Simulation summary

* zinc-blende cadmium(II) sulfide (F$\bar{4}$3m), Ba-on-Cd substitution, chemical potentials referenced to the elemental phases: rev-vdW-DF2 with HSE06 band edges (remark: not converged with the cell's size; not checked against measurements) midgap formation energy -1.97 eV, thermodynamically stable charge state at E$_{F}$ = E$_{VBM}$ + E$_{g}$/2 0.00 e
* aqueous H$_{2}$O$_{2}$/F⁻ oxidation of the Si-H bond of Si(OH)$_{3}$-H, 3 more H2O in the explicit shell, preassociated etchant at 1 mol/L, alternative to the lowest route, oxidation via several elementary steps: PBE0-D3(BJ)/SMD//B3LYP-D4 (remark: this method missed its lab check) activation free energy at 25 °C (largest rise from the reactants or any earlier minimum) 89.9 kJ mol⁻¹
* β-Si$_{3}$N$_{4}$(0001) terminated with 6.0 NH$_{2}$ and 6.0 NH groups per nm², reaction N-SiCl3* + NH2 → N-SiCl2(NH2)* + Cl (ligand's substitution by a radical; following N-H* + SiCl4 → N-SiCl3* + HCl; the grafted Si is bonded to one NH of the surface), surface supercell of 1.50 nm²: HSE06-D3(BJ)//r2SCAN+rVV10 with a CCSD(T) cluster correction (remark: not checked against measurements; its electronic state is in doubt) ΔE‡ (from the start of the path) 0.42 eV, ΔE$_{TS}$ with reactants at infinite separation as reference 0.13 eV
* chlorine-passivated (2×1) reconstruction of the germanium (001) surface, outside the reaction site, reaction NH3(g) → NH2* + H* (dissociative adsorption) at the two atoms of one dimer (bare Ge and bare Ge), surface supercell of 2.56 nm²: r2SCAN+rVV10 (remark: this method missed its lab check on barriers) surface reaction barrier from the adsorbed reactant, E$_{act}$ 1.67 eV, ΔE$_{TS}$ with reactants at infinite separation as reference -0.18 eV, reverse activation barrier E$_{a}$(rev) 1.11 eV
* SiF$_{3}$–OSiH$_{3}$ + H$_{3}$O⁺(aq) (Si–O acid hydrolysis, SiO$_{2}$ cluster model), 1 extra explicit H2O, 1 M etchant, associative mechanism: LC-ωPBE-D3(BJ)/SMD//B3LYP-D4 (remark: this method missed its lab check; a structure keeps a stray imaginary mode; with so few waters the separated reactants lie too high, so the etchant seems too reactive) Gibbs free energy of the second intermediate (adduct) relative to the separated reactants at 25 °C 80.0 kJ mol⁻¹
* the reaction AlH* → Al* + H* on Al/Cu-terminated θ-CuAl2(101): rev-vdW-DF2 (remark: this method missed its lab check) activation energy (E$_{a}$) relative to the adsorbed reactant state 0.28 eV
* 4H-SiC(0001) slab whose top Si atoms each carry one OH, ordered monolayer of the silanetriol C11H26O4Si (O-H* + R-Si(OH)3 → O-Si(OH)2R* + H2O, R = 11-hydroxyundecyl): BEEF-vdW on rev-vdW-DF2 geometries (remark: not checked against measurements; on the hexagonally stacked one of this polytype's two terraces; the silanes aren't cross-linked; a small difference, which magnifies errors) grafting energy per additional molecule between grafting densities of 3.49 and 4.07 nm⁻² (negative = favourable) -0.4 eV, grafting energy per additional molecule between grafting densities of 4.07 and 4.88 nm⁻² (negative = favourable) 3.0 eV
* hexagonal lanthanum(III) oxide (P$\bar{3}$m1), Co-on-La substitution, charge +3, spin 5/2, about Cs symmetry, nucleus: O with 1 Co at 1.79 Å and 3 La at 2.65 to 3.21 Å, 1.79 Å from the atom with the most spin: HSE06 (remark: a lower, rearranged state exists) integrated p spin density inside the atomic PAW sphere 0.390 electrons
* product complex (PC) for CuCl + HBr → CuBr + HCl (protolysis, gas phase), in the singlet electronic state: ωB97X-D3(BJ) ΔS with respect to the free reactants at 298 K and 1 bar -114.5 J/(mol K), net charge of the first reactant fragment from Hirshfeld population analysis 0.27 e
* Cl adsorbed on clean Au(111), coverage 6.9 nm⁻², reaction 1/2 Cl2(g) → Cl(surface), cell area 0.87 nm²: RPBE//r2SCAN+rVV10 (remark: r2SCAN+rVV10 missed its lab check; a rebuilt layer, which a real surface needn't reach) mean reaction energy between zero coverage and this coverage -0.54 eV, average reaction energy from 4.6 per nm² to this coverage -0.58 eV
* gallium(III) nitride, complex of Be in an interstitial position and a Sc-on-Ga substitution, charge +2, Cs symmetry, local vibrational mode: the 2nd highest of 7: r2SCAN KE(defect Be)/KE(mode) 0.60, normalized kinetic energy distribution (KED) weight in the mode for a neighboring N atom 1.67 Å away from the defect's Be 0.12, normalized kinetic energy distribution (KED) weight in the mode for a neighboring N atom 1.68 Å away from the defect's Be 0.11, polar angle θ of the displacement relative to c (defect Be) 90 °
* reaction Ni(iPr-dad)2(g) + 2 H2(g) → Ni(s) + 4 C2H4(g) + 4 HCN(g) + 4 CH4(g), iPr-dad: 1,4-diisopropyl-1,4-diazabutadiene: optB88-vdW//rev-vdW-DF2 (remark: this method missed its lab check, putting depositions too far uphill) electronic energy of reaction 6.24 eV, reaction free energy at 200 °C with each gas at 1 bar -1.60 eV, reaction free energy at 300 °C with each gas at 1 bar -3.10 eV, reaction free energy at 400 °C with each gas at 1 bar -4.59 eV
* reconstructed clean C54-TiSi$_{2}$(001) after adsorption of 5.1 I per nm², reaction 1/2 I2(g) → I(surface), cell area 1.57 nm²: RPBE//r2SCAN+rVV10 (remark: not checked against measurements; a rebuilt layer, which a real surface needn't reach) mean reaction energy between zero coverage and this coverage -1.51 eV, average reaction energy from 3.8 per nm² to this coverage -1.63 eV
* Rh(MeCp)(chd) adsorbed on Rh(111) precovered with 7.6 O per nm², 1.57 nm² cell, chd: 1,3-cyclohexadiene: rev-vdW-DF2 (remark: this method missed its lab check on clean surfaces; includes a transfer of charge that depends on the cell, and is probably overstated; the layer has a lower arrangement that the search missed; the search may have missed a lower arrangement of the layer) adsorption energy, with more negative values meaning stronger binding -1.16 eV
* surface step Ti(CH3)Cl3* + AlCl2* → Ti(CH3)Cl2* + AlCl3* on the aluminum-terminated (110) face of Al3Ti: r2SCAN+rVV10//rev-vdW-DF2 (remark: the same calculation in rev-vdW-DF2 missed its lab check; may include the slab's own magnetism) energy barrier measured from the isolated adsorbed reactants 0.30 eV
* bilayer of GaSe-type GaInS2 (S-Ga-In-S from the bottom) on PtSe2 in AbC BaaB stacking, stacking sequence read from the bottom up, capital letters denote anions, lattice-matched by strain: LDA (remark: not checked against measurements) energy relative to AbC AccA stacking -1.24 meV per unit cell, interlayer spacing d (between the facing atomic planes) 2.861 Å, Δφ (electrostatic potential in vacuum, above minus below) -331.4 mV, interlayer shear phonon frequency with the layers treated as rigid 17.6 cm⁻¹, wavenumber of the rigid-layer breathing mode 28.3 cm⁻¹